Computed values

* Cd5HgS3Te3 [Cm], +0.8% biaxial strain in the (001) plane: M06-SX calculated E_gap 1.17 eV
* Y3Pd2Zn4 [C2/m, No. 12]: r2SCAN meta-GGA formation energy -0.64 eV per atom
* Ni2Ru7 [Immm, No. 71]: optPBE-vdW (remark: doubtful: it includes the strain energy of another functional's geometry) formation energy 0.12 eV per atom
* Y2CoPt [P4/mmm], on the lattice of Y2CoNi: r2SCAN meta-GGA mean density of states in a window of roughly ±0.2 eV centred on EF 0.403 states/eV per atom, avg. Fermi velocity vF 6.522 10⁵ m/s, spin polarization ratio near the Fermi energy 34.61 %, Voigt–Reuss–Hill shear modulus 56.63 GPa, Young's modulus (Voigt–Reuss–Hill average) 146.8 GPa, elastic stiffness coefficient c11 207.2 GPa
* La2LuSn2 [Immm, No. 71]: r2SCAN+D3(BJ)-ATM formation energy -0.79 eV per atom
* CaLi2Al [P63/mmc]: PET-OMAD-S (machine-learned potential) frequency of the lowest Γ-point optical mode (negative values denote imaginary frequencies) 100.9 cm⁻¹
* rutile IrO2, [110]–[001] shear strain: +4.5%: DFT (PBEsol) mean density of states in a window of roughly ±0.2 eV centred on EF 0.481 states/eV per atom, E(ε) − E(0) 7.446 meV/atom, shear stress 4.982 GPa
* Ca2Pt2Hg [Immm, No. 71]: r2SCAN meta-GGA ΘD (elastic) 202.2 K